First-principles data

Calculations on WRh4 (No. 139) with MACE-MPA-0 (machine-learned potential) yield a lowest zone-center optical phonon frequency (negative if imaginary) of 92.36 1/cm.